First-principles data

When the SrNb<sub>4</sub>O<sub>6</sub>(001)/As<sub>2</sub>Se<sub>3</sub>(010) interface is calculated with r²SCAN+rVV10 with HSE06 band edges (remark: this method failed a lab check: a barrier's change between two metals on one substrate), the Φ<sub>Bn</sub> is 0.833 eV and the Φ<sub>Bp</sub> is 1.13 eV.
When the PdGa(110)/GaP(110) interface is calculated with r²SCAN+rVV10 with HSE06 band edges (remark: this method failed a lab check: a barrier's change between two metals on one substrate), the Φ<sub>Bn</sub> is 1.63 eV and the Φ<sub>Bp</sub> is 0.587 eV.
When Si(110) covered by DyH<sub>2</sub>(111) is calculated with r²SCAN+rVV10, the shortest nearest-neighbour distance across the interface is 2.72 Å and the interface dipole potential step ΔV is -2.24 eV.
When KLaO<sub>2</sub>(10-14) covered by SrO(100), coincidence cell 2 is calculated with r²SCAN+rVV10, the work of separation (WoS) is 0.382 J/m², the shortest nearest-neighbour distance across the interface is 2.69 Å and the interface dipole potential step ΔV is 0.0993 eV.
Experiment gives Cu (Fm-3m) a mean surface energy of 1.65 J/m² (solid-vapour). We ran r2SCAN on a (110)-oriented surface of bcc Cu and found that its specific surface energy is 1.62 J/m².
When Ba<sub>2</sub>SnO<sub>4</sub>(001) covered by Rh(100) is calculated with r²SCAN+rVV10 (remark: this method failed a lab check: work of separation), the work of separation (WoS) is 0.964 J/m².
We ran r²SCAN+rVV10 with HSE06 band edges on P-3m1 Ge2As2Te5(0001) on Pm-3m BaSnO3(100) and found that its VBO (Ge<sub>2</sub>As<sub>2</sub>Te<sub>5</sub> relative to BaSnO<sub>3</sub>) is 1.61 eV and its CBO (Ge<sub>2</sub>As<sub>2</sub>Te<sub>5</sub> relative to BaSnO<sub>3</sub>) is -0.524 eV.
When trigonal Si<sub>3</sub>N<sub>4</sub>(10-10) covered by Ga<sub>2</sub>Se<sub>3</sub>(010) is calculated with r²SCAN+rVV10, the work of separation (WoS) is 1.58 J/m², the shortest nearest-neighbour distance across the interface is 1.90 Å and the interface dipole potential step ΔV is 1.02 eV.